First-principles data

r2SCAN run on La2TaVO6 [P21/c] finished: density ρ = 7.79 g cm⁻³, decomposition energy (negative if stable) = 68 meV atom⁻¹, E_coh = 6.99 eV/atom
r²SCAN+U run on CoRb2Te3O12 [R-3m, #166], neutral oxygen vacancy finished: total magnetic moment difference (cell with one vacancy minus perfect cell) = 0.00 μB
r2SCAN run on Lu2IrAl3 intermetallic [P63/mmc, #194], (21-30) facet finished: surface energy σ = 1.59 J/m2
r2SCAN run on ordered Sn0.75Ge0.25O2 [P2/m, #10], (20-1) facet finished: ionization potential (IP) = 7.79 eV
r2SCAN run on L21 AlTaFe2, carbon interstitial defect finished: relaxation volume Ω_rel of an interstitial carbon atom = 10.9 Å^3, net cell magnetic moment change ΔM for one added C atom = 2 μB
HSE06 run on ordered Ba1.5Ca0.5Be2CN4 [P4/nbm, #125] finished: computed minimum direct energy gap = 3.11 eV, computed E_gap with SO coupling = 3.11 eV
r2SCAN run on cobalt zinc germanide (Co3ZnGe4) [R-3m, #166] finished: density ρ = 8.03 g cm⁻³, decomposition energy (negative if stable) = 82 meV atom⁻¹, E_coh = 3.90 eV/atom, D(EF) = 0.61 per eV per atom
PBEsol run on Zr5Cd4 intermetallic [P4/mmm, #123] finished: mean atomic volume = 20.8 A^3/atom